Computed values

| Crystal | Case | Method | Remark | Result |
|---|---|---|---|---|
| bare molybdenum (110) substrate | band of the Si-C stretch of CH3 bonded to Si (one mode per cell) at the reacting site before the step Cl* + SiMe3* → SiMe3Cl (earlier: SiMe3Cl dissociates at its bond to Cl), 1.1 nm² supercell | rev-vdW-DF2 | such values missed their lab check in r2SCAN+rVV10 | harmonic vibrational frequency 643 cm⁻¹ |
| hydroxylated α-cristobalite SiO2(101) (4.9 OH/nm², single silanols) | etch step (*O)3SiF + Cl2(g) → (*O)2SiClF + *OCl (Cl2 breaking the Si-O back bond), 1.63 nm² supercell | rev-vdW-DF2//r2SCAN+rVV10 | not checked against measurements | adsorption energy of the pre-reaction complex (negative if exothermic) -0.36 eV; energy change on forming the product from the separated reactants 1.93 eV; energy change on forming the product from the separated reactants at the most favourable site identified 1.72 eV |
| gaseous WMe4 | name: tetramethyltungsten | binary-encounter-Bethe (BEB) theory on G0W0 levels//ωB97X-D3(BJ) | not checked against measurements | total electron-impact ionization cross section at the peak 20.7 Å²; incident electron energy at maximum ionization cross section 66 eV |
| thermal ALD TiSi2 from TiBr4 + SiH2I2 (in that order) on Si/Ti-terminated C54-TiSi2(131), a < b < c convention | doses: 10 Pa for 2 s then 100 Pa for 10 s, with 5 s purges | a mean-field microkinetic model on RPBE//rev-vdW-DF2 (worse than guessing on published processes) | this model missed its lab check; some by-products' volatility is assumed; etching; that may be false, as this functional puts deposition too far uphill; etching may be this functional's error | net Si loading per cycle at T = 400 °C -2.4 atoms/nm²; net Ti loading per cycle at T = 400 °C -1.2 atoms/nm² |
| bare rutile GeO2(110) | ordered monolayer of the alcohol C4H10O (R-OH → RO* + H*, R = butyl, H* on a surface anion), 3.74 molecules per nm², 2 per cell | rev-vdW-DF2 | not checked against measurements; sensitive to the slab's thickness; protons moved, so the layer isn't quite the equation's product | grafting energy per molecule from the vapour onto the ungrafted surface (favourable when negative) -1.72 eV; areal reaction energy ΔE/A (uncoated surface and gas as reference, ΔE < 0 favorable) -6.4 eV/nm² |
| hydroxylated hexagonal La2O3(0001) with a surface OH concentration of 10.0 × 10¹⁴ cm⁻² | reaction OH* + H2O2 → OOH* + H2O (surface group's replacement), surface cell area 1.20 nm² | RPBE//r2SCAN+rVV10 | not checked against measurements | precursor-state adsorption energy before reaction (negative = bound) -0.53 eV; energy of reaction from isolated reactants to isolated products, at the best site identified -0.38 eV |
| gaseous WEt5 | name: pentaethyltungsten | ωB97M-V//ωB97X-D3(BJ) | not checked against measurements | EA_ad (rearranged anion structure) 1.03 eV |
| one Nb atom on free-standing monolayer 1H-MoSe2 with O in place of one Se of the upper face | where it lands from above, in a periodic sheet of 81 atoms | HSE06+rVV10 on r2SCAN+rVV10 geometries | - | highest occupied eigenvalue aligned to the electrostatic vacuum potential on the atom's side -4.60 eV; energy of the lowest unoccupied state referenced to the atom-side vacuum level -3.80 eV |